Computed values

GaAl5P3Sb3 (space group Pmm2), neutral Al vacancy (next to 4 P), 24-atom cell by DD-RSH-CAM (remark: doubtful: the moment doesn't fit the electron count, so bands are partly filled on this k-mesh) => calculated largest gap near EF 0.624 eV, calculated energy separation between the highest filled and lowest empty states 0.000 eV, total spin magnetic moment of the cell 1.973 μ_B, maximum local spin moment 0.262 μ_B
Pb8AgCuAu2Ni4 (space group C2/m, #12) by r²SCAN => DOS near EF (about ±0.4 eV) 0.543 states/eV per atom, energy relative to the composition-weighted average of Ni2AuAgPb4 and Ni2AuCuPb4 in their P2/m forms 2.458 meV per atom